Simulation summary

- SiH(CH<sub>3</sub>)<sub>3</sub> + CF<sub>3</sub> → SiH(CH<sub>2</sub>)(CH<sub>3</sub>)<sub>2</sub> + CHF<sub>3</sub> (abstraction, gas phase): PBE0-D3(BJ)//ωB97X-D3(BJ) (remark: the same calculation in ωB97M-V missed its lab check on activation energies) Δ‡H at 298 K (doublet PES, referenced to separated reactants) 25.0 kJ/mol
- α-cristobalite SiO2(101) with 4.9 single silanols per nm², band of the Si-O stretch of OH bonded to Si (mixed with the bend of OH bonded to Si; motion of the slab's own bonds; the 3rd highest in wavenumber of 3 such; one mode per cell) at the reacting site after the step O-HfBr3* + H → O-HfBr2* + HBr (earlier: HfBr4 binds at O-H and loses Br as HBr), 1.6 nm² cell: r2SCAN+rVV10 (remark: such values missed their lab check in r2SCAN+rVV10; the product may have lower forms; less sure, as it couples to atoms that were held) harmonic vibrational frequency 885 cm^-1
- gas-phase protolysis Si(CH3)3(N(CH3)2) + CH3CH2OH → Si(CH3)2(N(CH3)2)(OCH2CH3) + CH4: r2SCAN-D4//ωB97X-D3(BJ) (remark: the same calculation in ωB97M-V missed its lab check on activation energies) enthalpic barrier at 298 K from infinitely separated reactants along the singlet reaction path 160.9 kJ/mol
- gas-phase abstraction Rh(MeCp)(chd) + NH2 → Rh(cyclo[CH2CHCHCHCHCH])(MeCp) + NH3, chd: 1,3-cyclohexadiene: transition-state theory with Eckart tunneling on ωB97M-V//ωB97X-D3(BJ) (remark: not checked against measurements; overstated, as the saddle lies below the reactants) log10 of the high-pressure-limit rate constant (cm³ molecule⁻¹ s⁻¹) at 100 °C -13.8, log10 of the high-pressure-limit rate constant (cm³ molecule⁻¹ s⁻¹) at 200 °C -13.7, log10 of the high-pressure-limit rate constant (cm³ molecule⁻¹ s⁻¹) at 300 °C -13.6, log10 of the high-pressure-limit rate constant (cm³ molecule⁻¹ s⁻¹) at 400 °C -13.5
- Pca2_1 Hf<sub>0.5</sub>Zr<sub>0.5</sub>O<sub>2</sub> (111) slab in vacuum (5 cation layers), c-axis polar, Hf and Zr planes alternating, 1 O²⁻ moved from the negative face to the positive face per 45 Å² cell: r2SCAN on r2SCAN+rVV10 geometries (remark: not checked against measurements) vacuum level offset ΔE<sub>vac</sub> (positive polar face minus negative polar face) 0.28 eV
- alpha-Ga2O3 in R-3c, interstitial Ag: r2SCAN with HSE06 band edges (remark: a lower state may be missing; less sure for a partly filled d or f shell; the host's gap may be too narrow) (2+/+) thermodynamic transition level above the valence band edge 1.99 eV, (2+/+) thermodynamic transition level below the conduction band edge 2.65 eV
- pristine Cu(100), reacted SiH2Cl2 (split into ClH2Si (on Cu) and Cl (on Cu)), 0.99 nm⁻² coverage: r2SCAN on r2SCAN+rVV10 geometries (remark: other products may be lower) Φ_(surface+adsorbate) 4.60 eV
- Ti<sub>3</sub>SiC<sub>2</sub> in P6<sub>3</sub>/mmc, No. 194, Os hopping between interstitial positions: r2SCAN net atomic charge of Os from Bader analysis, lowest-energy state -2.05 e, magnetic moment of the osmium atom in the minimum-energy configuration 0 μ_B, defect relaxation volume in the ground state 13.4 Å3, shortest Os–Si interatomic distance in the most stable configuration 2.30 Å, shortest Os–Ti interatomic distance in the most stable configuration 2.55 Å
- β-Si<sub>3</sub>N<sub>4</sub>(0001) (NH<sub>2</sub>: 6.0/nm², NH: 6.0/nm²), reaction N-H* + SiHMe(OEt)2 → N-SiHMe(OEt)* + EtOH (first ligand exchange), calculated in a cell of 1.50 square nanometers: r2SCAN+rVV10 vacuum-aligned highest occupied eigenvalue of the initial slab -4.24 eV, pre-reaction slab LUMO (vs. vacuum) -0.54 eV, Δμ<sub>⊥</sub> per cell (TS minus unreacted surface, positive toward vacuum) -0.30 e Å
- gas-phase oxidative addition Ru(CH3)Cp(CO) + Cl2 → Ru(CH3)CpCl2(CO): ωB97M-V//ωB97X-D3(BJ) (remark: this method missed its lab check on transition metals' reaction enthalpies) 298 K reaction enthalpy -253.2 kJ/mol, molar Gibbs energy change on reaction at 100 °C and a pressure of 1 bar -188.7 kJ/mol, molar Gibbs energy change on reaction at 200 °C and a pressure of 1 bar -171.5 kJ/mol, molar Gibbs energy change on reaction at 300 °C and a pressure of 1 bar -154.5 kJ/mol, molar Gibbs energy change on reaction at 400 °C and a pressure of 1 bar -137.5 kJ/mol
- clean silicon (001) 2×1 surface under an equibiaxial in-plane strain of +3.0%, neutral Ga atom on Si's site, cell cross-section 2.51 nm² parallel to the surface: r2SCAN+rVV10 (remark: a bare dimer is flat rather than buckled in some state; its electronic state is in doubt; on this stretched face a flat dimer may be lower; the reference has a trapped carrier, so it depends on that one's depth) mean Ga–host bond distance with Ga in the 2nd atomic layer 2.44 Å
- CdTe (space group F-43m) doped with 2.3×10²⁰ cm⁻³ P occupying 1.56% of the Te sublattice, ordered doping with neutral centers, lattice parameters constrained to undoped r2SCAN+rVV10 values, excluding spin-orbit coupling: LAK on r2SCAN geometries (remark: not checked against measurements) impurity scattering potential for holes (rms matrix element times cell volume) at q = 0.42 Å⁻¹ and 0.12 eV from the valence band edge 43 eV Å³
- HI* dissociation into H* and I* on CO-covered Rh(111) (CO coverage 9.9 nm⁻²), 1.01 nm² of surface per periodic cell: optB88-vdW//rev-vdW-DF2 (remark: the same calculation in rev-vdW-DF2 missed its lab check on clean surfaces' barriers) reverse activation barrier from the separately adsorbed products 1.58 eV
- gaseous ReO2(OMe), name: methoxodioxorhenium: binary-encounter-Bethe (BEB) theory on G0W0 levels//ωB97X-D3(BJ) (remark: not checked against measurements) σ<sub>max</sub> (total electron-impact ionization) 12.5 Å², electron energy E<sub>max</sub> at peak ionization cross section 86 eV
- Be+Hf co-substituted rocksalt GaN (cation-site fractions: 25% Be, 25% Hf), 0 GPa, Ga<sub>24</sub>Be<sub>12</sub>Hf<sub>12</sub>N<sub>48</sub> quasirandom supercell, single configuration: r2SCAN+rVV10 N effective coordination number 3.7, average bond length of N 1.953 Å
- Hf<sub>2</sub>Si<sub>2</sub>O<sub>5</sub>N<sub>2</sub> (amorphous), reaction Si-O + H2 → Si-H + H-O of one molecule with one Si-O bond, at one 1.63 Å bond picked for a low product, with the attacked Si bonded to 1 O and 3 N, and the leaving O to 1 Si and 2 Hf at angles of 123° and 126° to the bond: r2SCAN+rVV10 (remark: a learned potential made the glass) computed band gap at Γ of the host cell before the molecule is added 3.14 eV, computed E<sub>g</sub>(Γ) of the cell in the reactant complex 3.21 eV, computed supercell band gap at Γ in the product state 3.35 eV
- gas-phase reaction Co(MeCp)(cod) → Co(MeCp) + cod, cod: 1,5-cyclooctadiene: a collision-limit estimate on CCSD(T)//PBE0-D3(BJ) (remark: not checked against measurements; the program warned about an electronic state) log10(k∞,max/s⁻¹) at 200 °C -15.7, log10(k∞,max/s⁻¹) at 300 °C -9.2, log10(k∞,max/s⁻¹) at 400 °C -4.7
- near-interface V_Si decorated with H at the Si<sub>2</sub>N<sub>2</sub>O–Si(001) interface, depth in Si = 3.5 Å, relative to interface 1: HSE06 (remark: one site in one model) spin-only total magnetic moment of the supercell, charge state -1 2 μ_B, distance from the H atom to its nearest bonded neighbor, Si, in the -1 charge state 1.489 Å, IAO atomic charge of H for the defect in charge state -1 -0.07 e, highest Hirshfeld atomic spin density, on Si, q = -1 0.57 μ_B
- GaSb in F-43m, No. 216, stretched along [110], otherwise unconstrained: r2SCAN deformation energy ΔE at 25% strain in tension 276.0 meV atom⁻¹, deformation energy ΔE at 27.5% strain in tension 310.9 meV atom⁻¹
- the aqueous equilibrium [Ir(H2O)6]³⁺ + C3H4N2 ⇌ [Ir(C3H4N2)(H2O)5]³⁺ + H2O, ligand, in any protonation state: pyrazole: r2SCAN-D4/SMD//B3LYP-D4 with no outer waters (remark: the same calculation in ωB97M-V/SMD missed its lab check; the method's mean absolute error on like measurements is 10.1 log units) log10 K<sub>assoc</sub> at T = 25 °C 12.8
- bare, unpassivated (100) TiN, C atom (in C11H10Co2O5; bonded to 2 C and 2 Co) of the adsorbed product of the step CCTBA → CO* + C11H10Co2O5* (CCTBA dissociates at its Co-C bond), 0.86 nm⁻² coverage: r2SCAN ΔSCF on r2SCAN+rVV10 geometries (remark: not checked against measurements; the product may have lower forms; a charge-transfer final state, so the main line may lie higher) core-level C 1s binding-energy shift (relative to C bonded to 2 C and 2 Co in gaseous CCTBA, after adding the adsorbate-free surface's work function) -3.21 eV, final-state (screening) part of the C 1s shift (relative to C bonded to 2 C and 2 Co in gaseous CCTBA, after adding the adsorbate-free surface's work function) -1.57 eV
- diamond-cubic Ge in Fd-3m, No. 227, complex formed by In at a substitutional site and C at a substitutional site, experimental lattice constants, q = -1, C_3v point group: RPBE average C–Ge bond length (3 bonds of the defect C, 64-site supercell, single k-point) 2.056 Å
- one Ar atom on free-standing monolayer 1H-WSe2 with one Se vacancy in the upper face: rev-vdW-DF2 on r2SCAN+rVV10 geometries (remark: r2SCAN+rVV10 missed its lab check on the few such cases measured; bonds of the sheet break open; new bonds form within the sheet; an electronic state is unsure; partly strain, at r2SCAN+rVV10's lattice constant) barrier E<sub>b</sub> from the well in the pore to the highest-energy point of the transit 5.91 eV
- arsenic substituted for silicon at the (114)[1-10] symmetrical tilt grain boundary in C11b-structured MoSi<sub>2</sub>, solute on the Si site 0.7 Å away from the interface plane, boundary area of 0.81 nm² per solute atom: r2SCAN (remark: not checked against measurements) bulk-to-segregation-site energy difference for the solute, substitutional in bulk MoSi<sub>2</sub> as reference (negative = exothermic segregation) -0.07 eV